compound & symmetry & case & functional & largest long-lived d-shell local moment in the paramagnetic state [μ_B] & largest equal-time local magnetic moment of any d shell [μ_B] & quasiparticle mass enhancement \\
\hline
Nb2Si2CGe3 & Cmm2 & - & PBEsol+DMFT & 0.188 & 1.747 & 1.110 \\
Sc4RuCo & P4/mmm & +1.5% biaxial strain in the (001) plane & PBEsol+DMFT & 0.466 & 1.459 & 1.371 \\
Mn3P & Cmcm & -2.4% uniaxial strain along [010] & PBEsol+DMFT & 1.714 & 2.532 & 3.438 \\
δ-Al3Ni2 & P-3m1 & - & PBEsol+DMFT & 0.028 & 0.939 & 1.100 \\